DFT results

AlNi2Mg(1 1 0) surface (space group P4/mmm), 8.1 Å thick layer / mBEEF / electronic DOS in a window of about ±0.2 eV centered on the Fermi energy 0.584 states/eV per atom
Sc2Sn3Bi (space group I41/amd) / r²SCAN / unit cell dimension a 4.308 Å / cell length c 31.93 Å